{"compound": "amorphous 1:4:1 indium-gallium-zinc oxide", "system": "Ga atom (bonded to 4 O; to 5 O without the defect; 2.22 Å from the defect) at an O vacancy (charge +2; the missing O was bonded to 2 In and 1 Ga; nearest metals Ga at 2.2 Å, In at 2.5 Å, In at 2.6 Å, Ga at 3.1 Å and In at 3.4 Å)", "method": "DFT-r2SCAN", "remark": "not checked against measurements; a learned potential made the glass; without the cell's charged background, about 0.2 eV higher per unit of positive charge; with the core hole its sign may differ", "initial-state Ga 1s binding-energy shift (relative to its element's mean in the defect-free film) [eV]": 0.43, "initial-state Ga 1s binding-energy shift (relative to the same atom without the defect) [eV]": 0.67}
{"compound": "bare Cu(111)", "system": "reaction [CHO2]* + HfCp(NMe2)3 → NMe2* + [CHO2]Hf(C5H5)(NMe2)2* (HfCp(NMe2)3 = (cyclopentadienyl)tris(dimethylamido)hafnium) at a full inhibitor layer of HCOOH (bound by HCOOH → CHO2* + ½ H2; 6.7 per nm²), 1.48 nm² cell, gas at 10 Pa", "method": "transition-state theory on r2SCAN+rVV10", "remark": "not checked against measurements; a lower path may exist; a surface atom is drawn up, over an unknown barrier; an unconfirmed saddle; with estimated vibrations", "log10 of the prefactor of the reaction from the adsorbed state in s⁻¹ (250 °C)": 12.7, "log10 of the rate constant of the reaction from the adsorbed state in s⁻¹ (250 °C)": -3.4}
{"compound": "a shorted capacitor of tetragonal (P4mm) KNbO3 (001) between Ni-ended NiAl(001) electrodes", "system": "17 cation planes thick, ending in NbO2, CsCl-type NiAl strained to fit the film, abrupt single-domain model", "method": "LDA on r2SCAN+rVV10 geometries", "remark": "the same calculation in r2SCAN+rVV10 missed its lab check; sensitive to the k-mesh; carriers spilled into the film in r2SCAN+rVV10, so barriers and fields reflect a pinned band edge, not the interface; includes any change in the interface's bonding", "change in the electron barrier on polarization switching (pointing away from the electrode minus toward it) [eV]": 0.34}
{"compound": "MoF2 adsorbed on Mo(110)", "method": "RPBE//rev-vdW-DF2", "remark": "the same calculation in rev-vdW-DF2 missed its lab check", "formation energy (against Mo(s), HF(g) and H2(g)) [eV]": -1.42}
{"compound": "FeSi-type cobalt monosilicide", "system": "Mn(Co)", "method": "DFT-PBEsol", "remark": "not checked against measurements", "change in formation energy at a hydrostatic volume change of -1.5% [meV]": 37, "change in formation energy at a hydrostatic volume change of +1.5% [meV]": -37, "change in formation energy at -2% biaxial strain in the (001) plane [meV]": 64, "change in formation energy at +2% biaxial strain in the (001) plane [meV]": -57, "change in formation energy at -1% strain under uniaxial stress along [100] [meV]": 11, "change in formation energy at +1% strain under uniaxial stress along [100] [meV]": -10}
{"compound": "4H-silicon carbide", "system": "Mg(Si), 4H polytype, charge -1, spin 1/2, on the quasi-cubic site of Si, about Cs symmetry, nucleus: Mg with 4 C at 2.06 to 2.18 Å, part of the defect, 2.18 Å from the atom with the most spin", "method": "DD-PBE0 on HSE06 geometries", "quadrupole coupling eQVzz/h of ²⁵Mg [MHz]": 14.5, "net spin on the atom (in its Voronoi cell) [electrons]": 0.047}
{"compound": "Na adatom on free-standing monolayer h-BN", "method": "r2SCAN+rVV10 + SOC", "remark": "such values missed their lab check", "transition level above valence band (+1/0) [eV]": 2.30, "transition level relative to the vacuum level (+1/0) [eV]": -3.74}
{"compound": "bare Ru(0001)", "system": "Cl atom (in Cl2MoO; bonded to Mo) of the adsorbed product of the step MoO2Cl2 → MoOCl2* + O*, coverage 0.99 per nm²", "method": "PBEsol ΔSCF on r2SCAN+rVV10 geometries", "remark": "its lab check passed, but had no case like this; the product may have lower forms", "core-level Cl 2p3/2 binding energy (from the Fermi level, calibrated to one measured line) [eV]": 198.11}
{"compound": "SiI4 adsorbate on non-crystalline HfO2 with an areal density of 6.7 OH groups per nm²", "system": "coverage 0.84 per nm², reacted: split into SiI3 (on O) and I (on Hf), 1 I-Si bond opened", "method": "ωB97M-V//r2SCAN+rVV10", "remark": "not checked against measurements; one small patch, and a learned potential made the glass; other products may be lower", "reactive adsorption energy from the gas (negative if exothermic) [eV]": -2.64}
{"compound": "β-Ga2O3 (C2/m) with substitutional Ce_Ga at a concentration of 1.6×10²¹ cm⁻³ (4.17% of Ga sites)", "system": "periodic array of neutral dopants, site beside 6 O, at the undoped r2SCAN lattice, site symmetry m, no spin-orbit coupling", "method": "DFT-r2SCAN", "remark": "not checked against measurements; dopant states pin the Fermi level, so the carrier count is an estimate", "share of the conduction band edge on Ce [%]": 0.8, "spin splitting of the conduction band edge (minority minus majority) [eV]": 0.005}
{"compound": "methylated amorphous SiO2 (a model of SiOCH), with 2.8 Si-CH3 and 1.4 OH per nm²", "system": "reaction O-H* + Hf(MeCp)2Me2 → O-Hf(MeCp)2Me* + CH4 (Hf(MeCp)2Me2 = dimethylbis(methylcyclopentadienyl)hafnium), 1.45 nm² cell", "method": "HSE06-D3(BJ)//r2SCAN+rVV10", "remark": "not checked against measurements; one patch of a glass that a learned potential made; the slab may have a lower form", "reaction energy (from the separated reactants to the adsorbed products) [eV]": -2.90, "reaction energy (from the separated reactants to the separated products) [eV]": -2.73, "desorption energy of the gaseous product [eV]": 0.17}
{"compound": "extra Ru atom in borophosphosilicate glass with 3 B and 2 P per 14 Si", "system": "charge 0, mean over cells", "method": "DD-PBE0 on r2SCAN geometries", "remark": "not checked against measurements; the glass is a bond-switching model", "barrier to migrate 10 Å from its lowest site [eV]": 1.91}
{"compound": "phenol adsorbed on bare W(110)", "system": "coverage 0.88 per nm², intact", "method": "vdW-DF2", "remark": "the same calculation in r2SCAN+rVV10 missed its lab check", "adsorption energy (negative if bound) [eV]": -0.83}
{"compound": "[VO2(OH)2]⁻ + C2H2O4 = [VO2(C2O4)(H2O)]⁻ + H2O (aqueous)", "system": "ligand, in any protonation state: oxalate", "method": "ωB97M-V/SMD//B3LYP-D4 with 12 explicit outer waters", "remark": "not checked against measurements, and ωB97M-V/SMD's mean absolute error on binding constants is 1.8 log units", "log10 of the equilibrium constant at 25 °C": 8.1, "standard Gibbs energy of reaction at 25 °C [kJ/mol]": -46.1}
{"compound": "isolated Cl⁰–La⁰ atom pair", "system": "lowest electronic state found, relative to the separate atoms", "method": "scalar-relativistic MP2", "remark": "not checked against measurements", "interaction energy (1.5 Å apart) [eV]": 21.78, "interaction energy (1.6 Å apart) [eV]": 12.90, "interaction energy (1.8 Å apart) [eV]": 2.537, "interaction energy (2 Å apart) [eV]": -2.428, "interaction energy (2.2 Å apart) [eV]": -4.628}
{"compound": "one Ni atom on substrate-free monolayer 1H-MoSe2 with a Mo-centred vacancy including three of its first-shell Se atoms (cut from the top face)", "method": "r2SCAN+rVV10", "remark": "not checked against measurements; the top is a crossing of two electronic states; assumes that the spin changes freely; leaving the opening costs more", "barrier to pass through the sheet from where it lands (from above) [eV]": 0.05, "barrier to pass through the sheet from where it lands (from below) [eV]": 0.10}